DFT results

compound & space group & case & theory & result \\
\hline
4H-SiC & - & Mg-on-Si substitution next to a S-on-C substitution, 4H polytype, charge +1, spin 1/2, on the quasi-cubic site of C and the quasi-cubic site of Si, about C1 symmetry, nucleus: C with 3 Si at 1.81 to 1.84 Å and 1 Mg at 2.03 Å, 3.54 Å from the atom with the most spin & DFT-HSE06 & isotropic ¹³C hyperfine coupling a 11.8 MHz; axial ¹³C hyperfine coupling b (A∥ = a + 2b) 13.3 MHz; net spin on the atom (in its Voronoi cell) 0.128 electrons; net s spin on the atom (in its PAW sphere) 0.004 electrons; net p spin on the atom (in its PAW sphere) 0.074 electrons \\
cubic C & Fd$\bar{3}$m, cubic & substitutional B next to substitutional Mg, charge 0, spin 1/2, about Cs symmetry, nucleus: C with 3 C at 1.48 to 1.50 Å and 1 Mg at 1.87 Å, 2.92 Å from the atom with the most spin, mean of 2 alike & DD-PBE0 on HSE06 geometries & isotropic ¹³C hyperfine coupling a 18.6 MHz; axial ¹³C hyperfine coupling b (A∥ = a + 2b) 11.3 MHz; net spin on the atom (in its Voronoi cell) 0.091 electrons \\